1. alpha-Sr2VO4 (I4/mmm), +2.4% biaxial strain in the (100) plane, other dimensions held: MACE-MPA-0 (machine-learned potential) strain energy per atom 12.31 meV atom⁻¹, average of the two in-plane principal stresses (tension taken as positive) 5.627 GPa
2. LaCoNiAs2 (I-4m2), -3% uniaxial strain along [001]: HSE06 (remark: doubtful) strain energy per atom 3.289 meV atom⁻¹, uniaxial stress (+ tensile, − compressive) -1.631 GPa